Computed values

compound; system; functional; remark; result
indium-doped wurtzite AlN (8.33% of cation sites) with dopants only in alternate basal planes; Al44In4N48 supercell, cell relaxed to zero stress, no domain walls; HSE06 hybrid DFT; the same calculation in r2SCAN+rVV10 missed its lab check; "piezoelectric tensor component d33 5.1 pm/V; piezoelectric tensor component d31 -2.2 pm/V; piezoelectric tensor component d15 -3.0 pm/V; effective piezoelectric coefficient d33,f of a clamped film along c 3.85 pm/V"
AlN (wurtzite), Be content 12.5% and Ge content 12.5% of cation sites; stress-free, Al36Be6Ge6N48 SQS supercell, one configuration, monodomain; HSE06 hybrid DFT; the same calculation in r2SCAN+rVV10 missed its lab check; "piezoelectric tensor component d33 4.5 pm/V; piezoelectric tensor component d31 -1.8 pm/V; piezoelectric tensor component d15 -2.3 pm/V; effective piezoelectric coefficient d33,f of a clamped film along c 3.44 pm/V"
polar orthorhombic (Pca21) HfO2 with Te on 6.25% of the cation sites; stress-free, one quasi-random Hf30Te2O64 cell, single domain, axis 1 the long one and 3 along the polarization as counted from fluorite; DFT-LDA; not checked against measurements; "piezoelectric tensor component d33 -1.8 pm/V; piezoelectric tensor component d31 -2.1 pm/V; piezoelectric tensor component d32 -1.6 pm/V; piezoelectric tensor component d15 -2.1 pm/V; piezoelectric tensor component d24 6.7 pm/V; effective piezoelectric coefficient d33,f of a clamped film along c -3.06 pm/V"
polar orthorhombic (Pca2_1) Hf0.5Zr0.5O2, Gd on 3.12% of cation sites, Sc on 3.12% of cation sites, compensating O vacancies on 1.56% of O sites; 0 GPa, Hf15Zr15GdScO63 quasirandom supercell, single configuration, single domain, 1-axis on the long axis, 3-axis on the polarization vector as defined from cubic fluorite; r²SCAN+rVV10; not checked against measurements; "piezoelectric tensor component d33 -2.4 pm/V; piezoelectric tensor component d31 -1.4 pm/V; piezoelectric tensor component d32 -3.0 pm/V; piezoelectric tensor component d15 -1.9 pm/V; piezoelectric tensor component d24 7.4 pm/V; effective piezoelectric coefficient d33,f of a clamped film along c -3.83 pm/V"
AlN (wurtzite), Sr content 4.17% and Ge content 4.17% of cation sites; stress-free, Al44Sr2Ge2N48 SQS supercell, one configuration, monodomain; DFT-LDA; the same calculation in r2SCAN+rVV10 missed its lab check; "piezoelectric tensor component d33 6.3 pm/V; piezoelectric tensor component d31 -2.6 pm/V; piezoelectric tensor component d15 -4.0 pm/V; effective piezoelectric coefficient d33,f of a clamped film along c 4.66 pm/V"
polar orthorhombic (Pca2_1) ZrO2, La on 3.12% of cation sites, Al on 3.12% of cation sites, compensating O vacancies on 1.56% of O sites; 0 GPa, Zr30LaAlO63 quasirandom supercell, single configuration, single domain, 1-axis on the long axis, 3-axis on the polarization vector as defined from cubic fluorite; r²SCAN+rVV10; not checked against measurements; "piezoelectric tensor component d33 -3.6 pm/V; piezoelectric tensor component d31 -1.5 pm/V; piezoelectric tensor component d32 -4.3 pm/V; piezoelectric tensor component d15 -2.4 pm/V; piezoelectric tensor component d24 7.0 pm/V; effective piezoelectric coefficient d33,f of a clamped film along c -5.46 pm/V"
Lu-doped wurtzite GaN with Lu on 50% of cation sites; stress-free, Ga24Lu24N48 SQS supercell, one configuration, monodomain; HSE06 hybrid DFT; the same calculation in r2SCAN+rVV10 missed its lab check; "piezoelectric tensor component d33 32.1 pm/V; piezoelectric tensor component d31 -12.5 pm/V; piezoelectric tensor component d15 -2.3 pm/V; effective piezoelectric coefficient d33,f of a clamped film along c 14.11 pm/V"
Pca2₁ HfO2 with 6.25% Cd on cation sites, compensated by vacancies on 3.12% of O sites; 0 GPa, Hf30Cd2O62 quasirandom supercell, single configuration, single domain, 1-axis on the long axis, 3-axis on the polarization vector as defined from cubic fluorite; HSE06 hybrid DFT; not checked against measurements; "piezoelectric tensor component d33 -1.0 pm/V; piezoelectric tensor component d31 -3.1 pm/V; piezoelectric tensor component d32 -2.0 pm/V; piezoelectric tensor component d15 -2.8 pm/V; piezoelectric tensor component d24 4.9 pm/V; effective piezoelectric coefficient d33,f of a clamped film along c -2.56 pm/V"
Be-doped wurtzite Zn0.67Mg0.33O with Be on 16.7% of cation sites; stress-free, Zn24Mg16Be8O48 SQS supercell, one configuration, monodomain; HSE06 hybrid DFT; the same calculation in r2SCAN+rVV10 missed its lab check; "piezoelectric tensor component d33 11.1 pm/V; piezoelectric tensor component d31 -5.1 pm/V; piezoelectric tensor component d15 -6.9 pm/V; effective piezoelectric coefficient d33,f of a clamped film along c 6.12 pm/V"
polar orthorhombic (Pca21) HfO2 with Gd on 3.12% of the cation sites and Ta on 3.12% of the cation sites; stress-free, one quasi-random Hf30GdTaO64 cell, single domain, axis 1 the long one and 3 along the polarization as counted from fluorite; r2SCAN meta-GGA; not checked against measurements; "piezoelectric tensor component d33 -1.7 pm/V; piezoelectric tensor component d31 -4.1 pm/V; piezoelectric tensor component d32 -1.7 pm/V; piezoelectric tensor component d15 -3.3 pm/V; piezoelectric tensor component d24 6.9 pm/V; effective piezoelectric coefficient d33,f of a clamped film along c -3.33 pm/V"
wurtzite ZnO with La on 4.17% of the cation sites and compensating vacancies on 2.08% of the cation sites; stress-free, one quasi-random Zn45La2O48 cell, single domain; DFT-LDA; the same calculation in r2SCAN+rVV10 missed its lab check; "piezoelectric tensor component d33 13.3 pm/V; piezoelectric tensor component d31 -6.1 pm/V; piezoelectric tensor component d15 -12.1 pm/V; effective piezoelectric coefficient d33,f of a clamped film along c 7.27 pm/V"
polar orthorhombic (Pca21) ZrO2 with La on 12.5% of the cation sites and F on 6.25% of the anion sites; stress-free, one quasi-random Zr28La4O60F4 cell, single domain, axis 1 the long one and 3 along the polarization as counted from fluorite; DFT (PBEsol); not checked against measurements; "piezoelectric tensor component d33 -1.9 pm/V; piezoelectric tensor component d31 -3.4 pm/V; piezoelectric tensor component d32 -2.0 pm/V; piezoelectric tensor component d15 -3.1 pm/V; piezoelectric tensor component d24 9.1 pm/V; effective piezoelectric coefficient d33,f of a clamped film along c -3.79 pm/V"
In-doped wurtzite Al0.83Sc0.17N with In on 2.08% of cation sites; stress-free, Al39Sc8InN48 SQS supercell, one configuration, monodomain; r2SCAN meta-GGA; the same calculation in r2SCAN+rVV10 missed its lab check; "piezoelectric tensor component d33 9.4 pm/V; piezoelectric tensor component d31 -3.7 pm/V; piezoelectric tensor component d15 -2.7 pm/V; effective piezoelectric coefficient d33,f of a clamped film along c 6.30 pm/V"